We ran r²SCAN with HSE06 band edges on sulfur at the oxygen position (SO) in Sn5W8O22 [P63/m, #176] (2a site (0, 0, 0.25), most favorable growth conditions for the defect) and found that its defect formation energy ΔHD,q (q = +1, EF = EV) is 0.93 eV.
We ran r²SCAN+rVV10 with HSE06 band edges on S on O's site in Bi2OS2 [P4/nmm] (in the growth that favours it most) (remark: further charges may be stable) and found that its defect formation energy ΔHD,q (q = 0, EF = EV) is 1.42 eV.
When aluminum at the zinc position (AlZn) in LN-type zinc tin trioxide (under the most favorable growth conditions for the defect) is calculated with r²SCAN with HSE06 band edges (remark: further charges may be stable), the defect formation energy ΔHD,q (q = 0, EF = EV) is 0.55 eV.
When iron at the niobium position (FeNb) in CuNb3O8 [P21/c, #14] (4e (0.25, 0.75, 0.42), under optimal growth conditions for forming this defect) is calculated with r²SCAN with HSE06 band edges (remark: further charges may be stable), the defect formation energy ΔHD,q (q = -2, EF = EV) is 1.09 eV and the defect formation energy ΔHD,q (q = -3, EF = EV) is 2.40 eV.
We ran r²SCAN+rVV10 with HSE06 band edges on molybdenum at the vanadium position (Mo_V) in alpha-divanadium pentoxide [Pmmn, #59] (under the most favorable growth conditions for the defect) (remark: further charges may be stable) and found that its defect formation energy ΔHD,q (q = +1, EF = EV) is -2.30 eV and its defect formation energy ΔHD,q (q = 0, EF = EV) is 0.46 eV.
When antisite hafnium on the barium sublattice (HfBa) in Ba3Hf2O7 [I4/mmm, #139] (4e (0, 0, 0.19), under optimal growth conditions for forming this defect) is calculated with r²SCAN with HSE06 band edges (remark: further charges may be stable), the defect formation energy ΔHD,q (q = +1, EF = EV) is 0.00 eV.
When nickel at the hafnium position (NiHf) in polar orthorhombic hafnium(IV) oxide [Pca21, #29] (under the most favorable growth conditions for the defect) is calculated with r²SCAN with HSE06 band edges (remark: further charges may be stable), the defect formation energy ΔHD,q (q = +2, EF = EV) is 0.82 eV, the defect formation energy ΔHD,q (q = +1, EF = EV) is 1.75 eV, the defect formation energy ΔHD,q (q = 0, EF = EV) is 2.73 eV, the defect formation energy ΔHD,q (q = -1, EF = EV) is 4.16 eV, the defect formation energy ΔHD,q (q = -2, EF = EV) is 6.10 eV and the defect formation energy ΔHD,q (q = -3, EF = EV) is 11.22 eV.
When silicon at the vanadium position (Si_V) in magnesium pyrovanadate (Mg2V2O7) [P-1, #2] (2i site at (0.36, 0.29, 0.86), under the growth conditions most favorable for the defect) is calculated with r²SCAN with HSE06 band edges, the defect formation energy ΔHD,q (q = +2, EF = EV) is 0.90 eV, the defect formation energy ΔHD,q (q = 0, EF = EV) is 1.56 eV and the defect formation energy ΔHD,q (q = -1, EF = EV) is 3.34 eV.
We ran r²SCAN with HSE06 band edges on silicon at the vanadium position (Si_V) in Ta9VO25 [I-4, #82] (under the most favorable growth conditions for the defect) (remark: further charges may be stable) and found that its defect formation energy ΔHD,q (q = 0, EF = EV) is 1.40 eV and its defect formation energy ΔHD,q (q = -1, EF = EV) is 2.37 eV.
We ran r²SCAN with HSE06 band edges on vanadium at the germanium position in KTP-type potassium germanyl phosphate (4a site (0.13, 0.5, 0.56), most favorable growth conditions for the defect) (remark: further charges may be stable) and found that its defect formation energy ΔHD,q (q = 0, EF = EV) is -0.02 eV.
We ran r²SCAN with HSE06 band edges on fluorine at the oxygen position (FO) in zinc tungsten oxide (ZnWO4) [P2/c, #13] (4g site at (0.28, 0.39, 0.06), under growth conditions most favorable to the defect) (remark: further charges may be stable) and found that its defect formation energy ΔHD,q (q = 0, EF = EV) is 0.66 eV.
When antisite yttrium on the niobium sublattice (YNb) in T-yttrium orthoniobate (under the most favorable growth conditions for the defect) is calculated with r²SCAN with HSE06 band edges, the defect formation energy ΔHD,q (q = +1, EF = EV) is 2.50 eV, the defect formation energy ΔHD,q (q = -1, EF = EV) is 4.61 eV and the defect formation energy ΔHD,q (q = -2, EF = EV) is 5.73 eV.
We ran r²SCAN+rVV10 with HSE06 band edges on manganese at the cadmium position (MnCd) in HgCdTe2 [P3m1, #156] (under the most favorable growth conditions for the defect) and found that its defect formation energy ΔHD,q (q = 0, EF = EV) is 0.08 eV.
We ran r²SCAN with HSE06 band edges on yttrium at the barium position (YBa) in barium tungsten oxide (BaWO4) [P21/c, #14] (4e (0.5, 0.56, 0.85), under optimal growth conditions for forming this defect) (remark: further charges may be stable) and found that its defect formation energy ΔHD,q (q = +1, EF = EV) is -2.77 eV and its defect formation energy ΔHD,q (q = 0, EF = EV) is 1.33 eV.
We ran r²SCAN with HSE06 band edges on antisite tin on the yttrium sublattice (SnY) in YSnF7 [P21/c, #14] (under the most favorable growth conditions for the defect) and found that its defect formation energy ΔHD,q (q = 0, EF = EV) is 0.68 eV.
We ran r²SCAN with HSE06 band edges on antisite magnesium on the platinum sublattice (MgPt) in MgPd2PtO6 [Cmmm, #65] (chemical potential limit: equilibrium with host decomposition phases) and found that its defect formation energy ΔHD,q (q = 0, EF = EV) is 0.85 eV.
We ran r²SCAN+rVV10 with HSE06 band edges on a native molybdenum interstitial (Mo_i) in WMoSe4 [P-6m2, #187] (under the most favorable growth conditions for the defect) and found that its defect formation energy ΔHD,q (q = 0, EF = EV) is 5.35 eV.
We ran r²SCAN with HSE06 band edges on antisite germanium on the magnesium sublattice (GeMg) in post-perovskite magnesium metagermanate (under the most favorable growth conditions for the defect) (remark: further charges may be stable) and found that its defect formation energy ΔHD,q (q = 0, EF = EV) is 1.59 eV.
When antisite bismuth on the molybdenum sublattice (BiMo) in Cs5BiMo4O16 [C2/c, #15] (8f site at (0.21, 0.31, 0.64), most favorable growth conditions for the defect) is calculated with r²SCAN with HSE06 band edges, the defect formation energy ΔHD,q (q = +3, EF = EV) is 0.42 eV and the defect formation energy ΔHD,q (q = +2, EF = EV) is 1.42 eV.
We ran r²SCAN with HSE06 band edges on La on Ba's site in BaPbF6 [R-3] (in the growth that favours it most) and found that its defect formation energy ΔHD,q (q = +1, EF = EV) is -2.41 eV and its defect formation energy ΔHD,q (q = -1, EF = EV) is 6.14 eV.
We ran r²SCAN with HSE06 band edges on oxygen at the nitrogen position (ON) in YSc2N3 [P-3m1, #164] (defect at 2d (1/3, 2/3, 0.82), optimal synthesis conditions for its formation) (remark: further charges may be stable; Its formation energy is below zero at every Fermi level, so either the crystal takes up this defect in bulk, or a competing phase that would limit it isn't listed) and found that its defect formation energy ΔHD,q (q = 0, EF = EV) is -0.47 eV.
When antisite silicon on the nitrogen sublattice (SiN) in YSi3N5 [P212121, #19] (4a site (0.18, 0.7, 0.7), most favorable growth conditions for the defect) is calculated with r²SCAN with HSE06 band edges (remark: further charges may be stable), the defect formation energy ΔHD,q (q = +2, EF = EV) is -0.19 eV.
When a native oxygen interstitial (O_i) in rooseveltite (bismuth orthoarsenate) (under the most favorable growth conditions for the defect) is calculated with r²SCAN with HSE06 band edges (remark: further charges may be stable), the defect formation energy ΔHD,q (q = +2, EF = EV) is 0.56 eV.
When titanium at the niobium position (TiNb) in ilmenite-type lithium metaniobate [R-3, #148] (under the most favorable growth conditions for the defect) is calculated with r²SCAN with HSE06 band edges, the defect formation energy ΔHD,q (q = 0, EF = EV) is 2.11 eV and the defect formation energy ΔHD,q (q = -1, EF = EV) is 3.26 eV.
When fluorine at the tellurium position (FTe) in alpha-diarsenic tritelluride (4i site at (0.28, 0, 0.34), under the growth conditions most favorable for the defect) is calculated with r²SCAN+rVV10 with HSE06 band edges, the defect formation energy ΔHD,q (q = +1, EF = EV) is 0.44 eV.
When the oxygen vacancy (VO) in silver zinc phosphate (AgZnPO4) [P21/c, #14] (4e (0.35, 0.67, 0.12), under optimal growth conditions for forming this defect) is calculated with r²SCAN with HSE06 band edges (remark: further charges may be stable), the defect formation energy ΔHD,q (q = +2, EF = EV) is 0.13 eV.
When antisite antimony on the niobium sublattice (SbNb) in BaNbSbO6 [P-31c, #163] (under the most favorable growth conditions for the defect) is calculated with r²SCAN with HSE06 band edges (remark: Its formation energy is below zero at every Fermi level, so either the crystal takes up this defect in bulk, or a competing phase that would limit it isn't listed), the defect formation energy ΔHD,q (q = 0, EF = EV) is -0.49 eV.
We ran r²SCAN with HSE06 band edges on S on N's site in K-phase YSiO2N [C2/c] (site 8f at 0.1 0.34 0.12, in the growth that favours it most) (remark: further charges may be stable; By its imaginary polar vibration the perfect crystal would distort at 0 K, and these numbers are for the undistorted form) and found that its defect formation energy ΔHD,q (q = +1, EF = EV) is -0.24 eV.
When carbon at the oxygen position (CO) in orthorhombic barium disilicate (4c position, (x, y, z) = (0.34, 0.25, 0.04), growth chemical potentials minimizing the defect's E_form) is calculated with r²SCAN with HSE06 band edges (remark: further charges may be stable), the defect formation energy ΔHD,q (q = +2, EF = EV) is 2.11 eV.
We ran r²SCAN with HSE06 band edges on antisite barium on the zirconium sublattice (BaZr) in NASICON-type BaZr4(PO4)6 (6c position, (x, y, z) = (0, 0, 0.15), growth chemical potentials minimizing the defect's E_form) (remark: further charges may be stable) and found that its defect formation energy ΔHD,q (q = -1, EF = EV) is 6.01 eV and its defect formation energy ΔHD,q (q = -2, EF = EV) is 8.31 eV.
We ran r²SCAN with HSE06 band edges on a native boron interstitial (B_i) in potassium tetrahydridoborate (KBH4) [P42/nmc, #137] (chemical potential limit: equilibrium with host decomposition phases) (remark: further charges may be stable) and found that its defect formation energy ΔHD,q (q = +3, EF = EV) is -3.34 eV, its defect formation energy ΔHD,q (q = +2, EF = EV) is -1.91 eV, its defect formation energy ΔHD,q (q = +1, EF = EV) is -1.10 eV, its defect formation energy ΔHD,q (q = 0, EF = EV) is 2.95 eV and its defect formation energy ΔHD,q (q = -1, EF = EV) is 7.78 eV.
When the oxygen vacancy (VO) in Cd3O2S [Cc, #9] (4a site (0.41, 0.26, 0.64), most favorable growth conditions for the defect) is calculated with r²SCAN with HSE06 band edges (remark: further charges may be stable), the defect formation energy ΔHD,q (q = +2, EF = EV) is -1.98 eV, the defect formation energy ΔHD,q (q = +1, EF = EV) is -0.89 eV and the defect formation energy ΔHD,q (q = 0, EF = EV) is 0.24 eV.